DFT results

TiMo2Si2C5 [P3m1] was studied in DFT (LDA), where its near-Fermi-level density of states (DOS, window half-width ≈ 0.2 eV) equals 0.436 states/eV per atom. cubic ZrRuFeSn [No. 216] was studied in WC, where its near-Fermi-level density of states (DOS, window half-width ≈ 0.2 eV) equals 0.188 states/eV per atom and its average v_F equals 2.043 10⁵ m/s.